{"compound": "Sc3Te", "space_group": "Cmcm", "method": "r²SCAN", "number of electrons in occupied 3d states per Sc atom": 2.0, "band center ε_3d − E_F of occupied Sc states [eV]": -1.17, "number of electrons in occupied 5s states per Te atom": 1.7, "band center ε_5s − E_F of occupied Te states [eV]": -12.81, "number of electrons in occupied 5p states per Te atom": 4.5, "band center ε_5p − E_F of occupied Te states [eV]": -4.68}
{"compound": "Eu(OH)Cl", "space_group": "P63mc", "method": "r²SCAN", "number of electrons in occupied 1s states per H atom": 0.3, "centroid of the occupied H 1s PDOS (E_VBM = 0) [eV]": -9.08, "number of electrons in occupied 3p states per Cl atom": 5.4, "centroid of the occupied Cl 3p PDOS (E_VBM = 0) [eV]": -6.02}
{"compound": "In13Au9Ba4", "space_group": "No. 187", "method": "r²SCAN", "number of electrons in occupied 5p states per Ba atom": 6.0, "band center ε_5p − E_F of occupied Ba states [eV]": -13.78, "number of electrons in occupied 5d states per Au atom": 9.6, "band center ε_5d − E_F of occupied Au states [eV]": -4.84, "number of electrons in occupied 5s states per In atom": 1.3, "band center ε_5s − E_F of occupied In states [eV]": -5.39}
{"compound": "C9H7ClN2O2", "space_group": "No. 2", "method": "r²SCAN+rVV10", "number of electrons in occupied 2p states per N atom": 2.7, "centroid of the occupied N 2p PDOS (E_VBM = 0) [eV]": -6.75, "number of electrons in occupied 3p states per Cl atom": 5.1, "centroid of the occupied Cl 3p PDOS (E_VBM = 0) [eV]": -3.61}
{"compound": "ZnPtRhSr2", "space_group": "No. 44", "method": "r²SCAN", "number of electrons in occupied 4d states per Rh atom": 8.9, "band center ε_4d − E_F of occupied Rh states [eV]": -1.72, "number of electrons in occupied 5d states per Pt atom": 9.4, "band center ε_5d − E_F of occupied Pt states [eV]": -2.96, "number of electrons in occupied 3d states per Zn atom": 10, "band center ε_3d − E_F of occupied Zn states [eV]": -7.18}
{"compound": "Nb2CoRh", "space_group": "P4/mmm", "method": "r²SCAN", "number of electrons in occupied 4d states per Nb atom": 4.3, "band center ε_4d − E_F of occupied Nb states [eV]": -2.46, "number of electrons in occupied 3d states per Co atom": 7.7, "band center ε_3d − E_F of occupied Co states [eV]": -2.51, "number of electrons in occupied 4d states per Rh atom": 8.2, "band center ε_4d − E_F of occupied Rh states [eV]": -2.97}
{"compound": "AuPd6Sc", "space_group": "No. 123", "method": "r²SCAN", "number of electrons in occupied 3d states per Sc atom": 1.7, "band center ε_3d − E_F of occupied Sc states [eV]": -2.53, "number of electrons in occupied 4d states per Pd atom": 9.3, "band center ε_4d − E_F of occupied Pd states [eV]": -2.46, "number of electrons in occupied 5d states per Au atom": 9.7, "band center ε_5d − E_F of occupied Au states [eV]": -4.10}
{"compound": "Pt2SrO4", "space_group": "No. 88", "method": "r²SCAN", "number of electrons in occupied 5d states per Pt atom": 8.0, "band center ε_5d − E_F of occupied Pt states [eV]": -3.32, "number of electrons in occupied 2p states per O atom": 5.0, "band center ε_2p − E_F of occupied O states [eV]": -3.88}
{"compound": "YNi4Zn", "space_group": "F-43m", "method": "r²SCAN", "number of electrons in occupied 4d states per Y atom": 2.7, "band center ε_4d − E_F of occupied Y states [eV]": -2.74, "number of electrons in occupied 3d states per Ni atom": 8.9, "band center ε_3d − E_F of occupied Ni states [eV]": -1.81, "number of electrons in occupied 3d states per Zn atom": 10, "band center ε_3d − E_F of occupied Zn states [eV]": -7.32}
{"compound": "copper zinc silicon selenide", "space_group": "No. 121", "method": "r²SCAN", "number of electrons in occupied 3d states per Cu atom": 9.8, "centroid of the occupied Cu 3d PDOS (E_VBM = 0) [eV]": -1.92, "number of electrons in occupied 3d states per Zn atom": 10, "centroid of the occupied Zn 3d PDOS (E_VBM = 0) [eV]": -7.55, "number of electrons in occupied 3p states per Si atom": 2.2, "number of electrons in occupied 4p states per Se atom": 4.8}
{"compound": "Fr2Ga2Sb2O7", "space_group": "P-3m1", "method": "r²SCAN", "number of electrons in occupied 5p states per Sb atom": 1.6, "centroid of the occupied Sb 5p PDOS (E_VBM = 0) [eV]": -2.58, "number of electrons in occupied 2p states per O atom": 5.0, "centroid of the occupied O 2p PDOS (E_VBM = 0) [eV]": -1.94}
{"compound": "Zn2PtCa2", "space_group": "No. 15", "method": "r²SCAN", "number of electrons in occupied 5d states per Pt atom": 9.4, "band center ε_5d − E_F of occupied Pt states [eV]": -3.15, "number of electrons in occupied 3d states per Zn atom": 10, "band center ε_3d − E_F of occupied Zn states [eV]": -7.45}
{"compound": "Bi2Ge3O9", "space_group": "No. 176", "method": "r²SCAN", "number of electrons in occupied 4p states per Ge atom": 1.0, "centroid of the occupied Ge 4p PDOS (E_VBM = 0) [eV]": -4.40, "number of electrons in occupied 2p states per O atom": 5.0, "centroid of the occupied O 2p PDOS (E_VBM = 0) [eV]": -2.67}
{"compound": "MgBaK2Br6", "space_group": "No. 14", "method": "r²SCAN+rVV10", "number of electrons in occupied 3p states per K atom": 6.0, "centroid of the occupied K 3p PDOS (E_VBM = 0) [eV]": -11.70, "number of electrons in occupied 5p states per Ba atom": 6.0, "centroid of the occupied Ba 5p PDOS (E_VBM = 0) [eV]": -10.99, "number of electrons in occupied 4p states per Br atom": 5.8, "centroid of the occupied Br 4p PDOS (E_VBM = 0) [eV]": -0.92}
{"compound": "RhTi6Te2", "space_group": "No. 189", "method": "r²SCAN", "number of electrons in occupied 3d states per Ti atom": 3.0, "band center ε_3d − E_F of occupied Ti states [eV]": -1.61, "number of electrons in occupied 4d states per Rh atom": 8.2, "band center ε_4d − E_F of occupied Rh states [eV]": -3.47, "number of electrons in occupied 5s states per Te atom": 1.6, "band center ε_5s − E_F of occupied Te states [eV]": -13.36}
{"compound": "colquiriite-type NiCaLiF6", "method": "r²SCAN+U", "number of electrons in occupied 3d states per Ni atom": 7.6, "centroid of the occupied Ni 3d PDOS (E_VBM = 0) [eV]": -4.11, "number of electrons in occupied 2p states per F atom": 5.7, "centroid of the occupied F 2p PDOS (E_VBM = 0) [eV]": -1.62}